Simulation summary

Within r²SCAN+SOC, MoRh2Zn (P4/mmm, #123) is found to have a density of states within about 0.2 eV of the Fermi energy of 0.551 states/eV per atom and an average Fermi velocity of 5.839 10⁵ m/s.

Within DFT-r2SCAN, Ca2Co2BSi (Immm) is found to have a density of states within about 0.2 eV of the Fermi energy of 0.473 states/eV per atom.

Ir2B3 (P6_3/mmc, #194) was studied in DFT-PBEsol, where its density of states within about 0.2 eV of the Fermi energy equals 0.234 states/eV per atom, its G_VRH equals 118.2 GPa, its modulus of elasticity (Hill average) equals 314.6 GPa, its elastic constant C11 equals 385.3 GPa, its elastic constant C12 equals 236.7 GPa and its elastic constant C13 equals 209.4 GPa.

Within DFT-HSE06, HfTi3C4 (Cmmm) is found to have a density of states within about 0.2 eV of the Fermi energy of 0.097 states/eV per atom.

Within MS1, Cs2NaCdF6 (Fm-3m, #225) (+3.6% biaxial strain in the (001) plane) is found to have a density of states within about 0.2 eV of the Fermi energy of 0.890 states/eV per atom, a strain energy of 7.002 meV atom⁻¹ and an average in-plane stress (tensile positive) of 1.811 GPa.

Within MS1, Cd4GeS5 (I4/mmm, #139) (on the lattice of Cd4SnS5) is found to have a density of states within about 0.2 eV of the Fermi energy of 0.035 states/eV per atom.

Within DFT-HSE06, Hf2NbRu2Cu (P4mm) is found to have a density of states within about 0.2 eV of the Fermi energy of 0.176 states/eV per atom.

Within DFT-PBEsol, Ag2ZnPbTe4 (I-4, #82) is found to have a density of states within about 0.2 eV of the Fermi energy of 0.226 states/eV per atom, a G_VRH of 13.01 GPa, a modulus of elasticity (Hill average) of 35.57 GPa, an elastic constant C11 of 55.31 GPa, an elastic constant C12 of 40.62 GPa and an elastic constant C13 of 39.13 GPa.